crystal  symmetry  case  theory  remark  electron affinity (EA) [eV]  measured
orthorhombic sodium acid fluoride (NaHF₂)  Pnnm, orthorhombic  (0 1 0) slab, top layer F, then NaH, from the bulk band edges  hybrid DFT (HSE06)  -  0.82  -
monoclinic nickel diphosphide  -  (0 0 1) slab, top layer P, then Ni, from the bulk band edges  DFT (r2SCAN)  -  4.96  -
triclinic Al2 Mn1 S1 Se3  P1, triclinic  (0 0 1) slab, top layer half a plane of Al, then 2 Se, from the bulk band edges  DFT (r2SCAN)  -  4.69  -
tetragonal Ge1 Mn1 O6 Sn1  P4₂nm, tetragonal  (1 0 1) slab, top layer O, then GeO, from the bulk band edges  hybrid DFT (HSE06)  -  6.45  -
kukharenkoite-(La) (Ba₂La(CO₃)₃F)  -  (0 1 3) slab, top layer F, then 4 O, from the bulk band edges  DFT (r2SCAN)  -  1.48  -
Sc2TeSe2  Immm  (010) surface, ending in Sc2TeSe2 over Sc2TeSe2, from the bulk band edges  r²SCAN+rVV10  -  4.49  -
monoclinic O1 S2 Tm2  P2₁/c, monoclinic  (1 0 0) slab, top layer S, then Tm, from the bulk band edges  DFT (r2SCAN)  4f levels left out  2.32  -
γ-Si3N4  Fd-3m  (100) surface, ending in half a plane of Si over Si2N4, from the bulk band edges  hybrid DFT (HSE06)  -  2.82  Si3N4 (amorphous): electron affinity = 2.1 eV
orthorhombic Ca1 Fe2 La1 O6  Pmn2₁, orthorhombic  (1 0 0) slab, top layer CaLaO₂, then 2 O, from the bulk band edges  hybrid DFT (HSE06)  -  3.28  -
orthorhombic Co2 F2 O3 Se1  Pnma, orthorhombic  (0 0 1) slab, top layer Se, then 2 O (out of O₂F₂), 2 F (out of O₂F₂), O and 4 Co, from the bulk band edges  hybrid DFT (HSE06)  -  2.41  -
trigonal Ge1 In1 Se3  P-31m, trigonal  (10-13) slab, top layer Se, then Se, Ge (out of GeSe), Se (out of GeSe), In, Se and Se, from the bulk band edges  hybrid DFT (HSE06)  -  4.82  -
monoclinic Cd1 P1 Sb1 Sn1  Cc, monoclinic  (1 1 0) slab, top layer half a plane of Sb, then Cd, from the bulk band edges  hybrid DFT (HSE06)  -  4.17  -
rhombohedral Al7 S10  R32, rhombohedral  (10-10) slab, top layer S (out of Al₃S), then half a plane of S, Al (out of AlS), AlS₂, S, S (out of AlS), half a plane of S, 3 Al (out of Al₃S) and S, from the bulk band edges  DFT (r2SCAN)  -  3.57  -
trigonal As2 O6 Sr1  P-31m, trigonal  (10-10) slab, top layer half a plane of SrO₂, then As, from the bulk band edges  DFT (r2SCAN)  -  2.62  -
cubic Ca6 Hf1 O8  Fm-3m, cubic  (1 0 0) slab, top layer Ca₂HfO₄, then O, from the bulk band edges  DFT (r2SCAN)  -  0.40  -
cubic sodium hydride (NaH)  Fm-3m, cubic  (2 1 0) slab, top layer half a plane of NaH, then NaH, from the bulk band edges  DFT (r2SCAN)  -  0.24  -
Ca2HfSnN4  P2/m  (10-1) surface, ending in N over CaSn, from the bulk band edges  DFT (r2SCAN)  -  2.30  -
rhombohedral Cd5 S4 Te1  R3m, rhombohedral  (01-120) slab, top layer Cd5 S4 Te1, then Cd5 S4 Te1, from the bulk band edges  r²SCAN+rVV10  -  4.85  -
monoclinic Mg2 Ni1 O8 Ta2  C2/c, monoclinic  (1 0 0) slab, top layer Mg, then O, from the bulk band edges  hybrid DFT (HSE06)  -  1.63  -
SrMn2Sb2  P-3m1  (10-11) surface, ending in Mn over Sb, from the bulk band edges  hybrid DFT (HSE06)  -  2.91  -
tetragonal stannic fluoride (SnF₄)  I4₁/amd, tetragonal  (1 1 2) slab, top layer F, then F and Sn, from the bulk band edges  DFT (r2SCAN)  -  6.56  -
trigonal Ba1 O8 V2 Zn2  P-3, trigonal  (0001) slab, top layer half a plane of Ba, then 3 O, from the bulk band edges  hybrid DFT (HSE06)  -  0.76  -
orthorhombic gold sesquioxide (Au₂O₃)  Fdd2, orthorhombic  (1 0 1) slab, top layer O, then Au, from the bulk band edges  hybrid DFT (HSE06)  -  4.92  -
trigonal Ba1 F6 Zn2  P-31m, trigonal  (10-10) slab, top layer 2 F, then Zn, from the bulk band edges  hybrid DFT (HSE06)  -  2.23  -
triclinic Cu6 La4 Mn1 S10  P-1, triclinic  (0 1 -1) slab, top layer Cu, then S, from the bulk band edges  hybrid DFT (HSE06)  -  2.79  -
tetragonal Ba2 F1 In1 O3  P4/nmm, tetragonal  (1 0 2) slab, top layer O, then In (out of InO), half a plane of Ba, O, O (out of InO) and F, from the bulk band edges  hybrid DFT (HSE06)  -  0.56  -
monoclinic O6 Pd1 Se2  P2₁/c, monoclinic  (0 0 1) slab, top layer O, then Se, from the bulk band edges  hybrid DFT (HSE06)  -  5.16  -
cubic Al3 Ga1 Sb4  P-43m, cubic  (1 1 0) slab, top layer GaAlSb₂, then Al₂Sb₂, from the bulk band edges  r²SCAN+rVV10  -  4.23  -
In3AlN4  Cm  (001) surface, ending in half a plane of In over N, from the bulk band edges  DFT (r2SCAN)  -  3.81  -
orthorhombic Bi1 In1 Se5 Sr2  Cmc2₁, orthorhombic  (0 1 0) slab, top layer Se, then Se, from the bulk band edges  hybrid DFT (HSE06)  -  4.32  -
rhombohedral Ca3 Li1 O6 Os1  R-3c, rhombohedral  (11-20) slab, top layer Ca₂O₂, then Ca, from the bulk band edges  hybrid DFT (HSE06)  -  1.26  -
Ruddlesden–Popper Li₂La₂Ti₃O₁₀  -  (1 0 1) slab, top layer O, then La, from the bulk band edges  DFT (r2SCAN)  -  2.53  -